C9H7AgN2 [#4] | r²SCAN+rVV10 | bulk over shear modulus: 2.07 | longitudinal sound speed: 3.11 km/s | transverse sound speed: 1.69 km/s | mean sound speed: 1.88 km/s | Debye temperature: 257 K | minimum lattice thermal conductivity: 0.76 W/(m K)
CaPt2 [#194] | DFT (r2SCAN) | mean Bader basin volume (Ca): 12.8 Å³ | mean Bader basin volume (Pt): 21.7 Å³
Co3MnS4 [#215] | DFT (r2SCAN) | mean Bader basin volume (Co): 12.8 Å³ | mean Bader basin volume (Mn): 10.5 Å³ | mean Bader basin volume (S): 26.4 Å³
Y2(CN2)3 [#12] | hybrid DFT (HSE06) | theoretical band gap: 3.57 eV
Lu2Ni2In [#65] | DFT (r2SCAN) | states at the Fermi level: 0.49 per eV per atom
CaAlSiO4(OH) [#19] | DFT (r2SCAN) | bulk modulus: 146 GPa
Mg2Pd3Zn [#65] | DFT (r2SCAN) | mean Bader charge (Mg): 1.58 e | mean Bader charge (Pd): -1.18 e | mean Bader charge (Zn): 0.37 e
Y3IrGa3Sn2 [#189] | DFT (r2SCAN) | states at the Fermi level: 0.22 per eV per atom
Ca2P2Se6 [#148] | r²SCAN + SOC | valence spin splitting: 0.00 meV | valence spin splitting coefficient α: 0.00 eV Å | conduction spin splitting: 0.00 meV | conduction spin splitting coefficient α: 0.00 eV Å
YCo6Si6 [#191] | DFT (r2SCAN) | resistivity times mean free path along worst axis: 55.3 ×10⁻¹⁶ Ω m²
ZrCr5P3 [P21/m] | DFT (r2SCAN) | magnetic moment: 0.00 μB/atom
TiZn13 [#12] | DFT (r2SCAN) | wavelength (dip in reflectance): 600 nm | reflectance (dip in reflectance): 64 %
NiCuAu4 [C2/m] | DFT (r2SCAN) | mean Bader basin volume (Ni): 11.7 Å³ | mean Bader basin volume (Cu): 11.6 Å³ | mean Bader basin volume (Au): 17.6 Å³
Rh2Pt6Sn [#136] | DFT (r2SCAN) | states at the Fermi level: 0.96 per eV per atom
Hf3Ru3GeSi2 [#189] | DFT (r2SCAN) | electrons per atom (filled shells, Hf 5d): 3.0 | band centre from the Fermi level (filled shells, Hf 5d): -2.96 eV | electrons per atom (filled shells, Ru 4d): 7.4 | band centre from the Fermi level (filled shells, Ru 4d): -2.71 eV | electrons per atom (filled shells, Ge 4s): 1.3 | band centre from the Fermi level (filled shells, Ge 4s): -10.03 eV
Al2Ti7O15 [#2] | r²SCAN+U | mean Bader basin volume (Al): 3.6 Å³ | mean Bader basin volume (Ti): 7.5 Å³ | mean Bader basin volume (O): 12.9 Å³
Cs3GaS3 [#12] | hybrid DFT (HSE06) | theoretical least direct gap: 3.76 eV | theoretical band gap with spin-orbit coupling: 3.76 eV
ScAuAl4Ge2 [#166] | DFT (r2SCAN) | reflectance (450 nm): 49 % | reflectance (550 nm): 54 % | reflectance (633 nm): 50 % | reflectance (650 nm): 49 %
Mn4Au2CN [#164] | DFT (r2SCAN) | volume: 12.8 Å³/atom
CsAg5F8 [#12] | DFT (r2SCAN) | nearest neighbours (Ag–F): 2.12 Å | nearest neighbours (Cs–F): 3.04 Å
RbSb2Cl7 [#2] | r²SCAN+rVV10 | electron mass (at 24° from [1−1−1]): 0.79 m_e | electron mass (at 9° from [110]): 1.5 m_e | electron mass (at 7° from [1−11]): 4.0 m_e
cerussite (PbCO3) [#62] | hybrid DFT (HSE06) | theoretical band gap: 4.63 eV [experiment: band gap = 4.4 eV]
CrPd6Bi [#123] | r²SCAN + SOC | magnetic anisotropy constant: 0.60 MJ/m³ | magnetic anisotropy energy: 0.48 meV per magnetic atom
BaIrZnGa2 [#123] | DFT (r2SCAN) | resistivity times mean free path along worst axis: 23.9 ×10⁻¹⁶ Ω m²